First-principles data

- SiO2(101) surface in the α-cristobalite phase with a silanol number of 4.9 OH/nm² (single silanols), etch step (*O)3SiF + SF4(g) → (*O)2SiF2 + *OSF3 (SF4 breaking the Si-O back bond), 1.63 nm² surface cell: HSE06-D3(BJ)//r2SCAN+rVV10 (remark: r2SCAN+rVV10 missed its lab check on barriers) activation barrier (from the adsorbed state) 1.45 eV, transition-state energy (relative to the separated reactants) 0.92 eV, reverse barrier 0.30 eV
- hydroxylated ZrO2(-111) in the monoclinic phase, with 4.5 bridging OH/nm², reaction O-[C3H9Si]* + HfCl4 → O-HfCl3* + [C3H9Si]Cl at a full inhibitor layer of (dimethylamino)trimethylsilane (bound by SiMe3(NMe2) + H* → SiC3H9* + C2H7N; 3.0 per nm²), less one molecule per cell,, lateral cell area 1.33 nm², under 10 Pa of gas: transition-state theory on ωB97M-V//r2SCAN+rVV10 (remark: not checked against measurements; with estimated vibrations) log10 of the net rate per site in s⁻¹, ignoring competing reactions (150 °C) -3.7, log10 of the net rate per site in s⁻¹, ignoring competing reactions (250 °C) -0.5, log10 of the net rate per site in s⁻¹, ignoring competing reactions (350 °C) 1.7
- amorphous InGaZnO4 (cooled at 3 K/ps), Ga atom (bonded to 4 O at 1.79 to 1.98 Å), defect-free, quenched sample 4: r2SCAN with semicore states (remark: such values missed their lab check; a learned potential made the glass) quadrupole coupling C_Q of ⁷¹Ga 37.8 MHz
- amorphous Ga-Zn oxide (Ga:Zn = 5:1), Ga atom (bonded to 4 O; to 5 O without the defect; 2.32 Å from the defect) at an O vacancy holding two H (charge +2; as one H on metal and a hydroxyl; the missing O was bonded to 2 Ga and 2 Zn; nearest metals Ga at 1.8 Å, Zn at 2.2 Å, Ga at 2.3 Å, Zn at 2.5 Å and Ga at 3.2 Å): r2SCAN (remark: such values missed their lab check; a learned potential made the glass) quadrupole coupling C_Q of ⁷¹Ga 26.6 MHz, field-gradient asymmetry η 0.45
- TiCr2 (space group Fd-3m): r2SCAN (remark: not checked against measurements) squared Drude plasma energy 17.5 eV²
- gas-phase protolysis Ir(MeCp)(cod) + HI → Ir(cod)I + MeCpH, MeCpH: 1-methylcyclopentadiene, cod: 1,5-cyclooctadiene: ωB97M-V//ωB97X-D3(BJ) (remark: this method missed its lab check on transition metals' reaction enthalpies) reaction enthalpy at 298 K 89.7 kJ/mol, Gibbs energy of reaction at 100 °C and 1 bar 69.7 kJ/mol, Gibbs energy of reaction at 200 °C and 1 bar 64.7 kJ/mol, Gibbs energy of reaction at 300 °C and 1 bar 59.9 kJ/mol, Gibbs energy of reaction at 400 °C and 1 bar 55.2 kJ/mol
- CO2/Rh(111) adsorption system: detailed balance with unit sticking on optB88-vdW//rev-vdW-DF2 (remark: the same calculation in rev-vdW-DF2 missed its lab check on binding energies) log10 of the desorption rate constant in s⁻¹ (200 °C) 11.7, log10 of the desorption rate constant in s⁻¹ (300 °C) 11.9, log10 of the desorption rate constant in s⁻¹ (400 °C) 12.1
- isolated neutral N–P diatomic system, most stable electronic state found, E = 0 for the dissociated atoms: scalar-relativistic r2SCAN (remark: not checked against measurements) interaction energy (0.1 Å apart) 7976.7 eV, interaction energy (0.125 Å apart) 5606.8 eV, interaction energy (0.15 Å apart) 4150.8 eV, interaction energy (0.2 Å apart) 2514.5 eV, interaction energy (0.25 Å apart) 1630.5 eV, interaction energy (0.3 Å apart) 1092.6 eV
- H2S adsorbed on bare Al(111), coverage 0.91 per nm², intact: vdW-DF2 (remark: the same calculation in r2SCAN+rVV10 missed its lab check) adsorption energy (negative if bound) -0.20 eV
- polar orthorhombic (Pca21) HfO2, (011) film at +1% biaxial strain, uniform polarization reversal with the polar and spacer layers swapping roles: PBEsol (remark: the same calculation in r2SCAN+rVV10 missed its lab check; real films switch at far lower fields) intrinsic coercive field from the path's steepest slope (forward) 17.7 MV/cm, intrinsic coercive field from the path's steepest slope (backward) 17.2 MV/cm
- NiAl (space group Pm-3m), solute Co atoms, element-rich limits at μi = μi(pure element) or where a vacancy formation energy reaches zero, other compounds neglected: optB86b-vdW on r2SCAN geometries (remark: the same calculation in r2SCAN missed its lab check; this route is in doubt) equilibrium activation energy of diffusion by Ni vacancies, from its most stable site (Ni-rich) 4.01 eV, equilibrium activation energy of diffusion by Al vacancies, from its most stable site (Ni-rich) 2.74 eV, equilibrium activation energy of diffusion by Ni vacancies, from its most stable site (Al-rich) 2.95 eV, equilibrium activation energy of diffusion by Al vacancies, from its most stable site (Al-rich) 5.93 eV
- gas-phase reaction InCl3 + H2O → InCl2(OH) + HCl: ωB97M(2)//PBE0-D3(BJ) (remark: not checked against measurements) reaction enthalpy at 298 K 75.7 kJ/mol
- the gas-phase dissociative ionization e⁻ + IrCp(CO)2 → Ir(CO)2⁺ + Cp + 2 e⁻: r2SCAN-D4//ωB97X-D3(BJ) (remark: not checked against measurements; a ground state's spin is unsure) thermochemical threshold energy at 0 K 12.59 eV
- an isolated pair of neutral Sn and Ir atoms, lowest electronic state found, classical scattering by the repulsive part of the potential, by centre-of-mass energy: scalar-relativistic CCSD(T) (remark: not checked against measurements) momentum-transfer cross section (at 100 eV) 5.62 Å², momentum-transfer cross section (at 300 eV) 3.72 Å²
- Ga_i in amorphous In2O3, +3 charge state, Fermi level at the middle of the gap, averaged over supercells using the most stable site in each: r2SCAN+rVV10 on r2SCAN geometries (remark: not checked against measurements; a learned potential made the glass) solution energy (against bulk Ga) -4.71 eV, solution energy (against a free Ga atom) -7.74 eV
- free-standing monolayer arsenene (buckled honeycomb): rev-vdW-DF2 (remark: such values missed their lab check) valence band maximum relative to the vacuum level -5.49 eV